Simulation summary

| compound | space group | method | volume [Å³ per atom] |
|---|---|---|---|
| CdSnO3 | R32 | SevenNet-l3i5 (machine-learned potential) | 13.5 |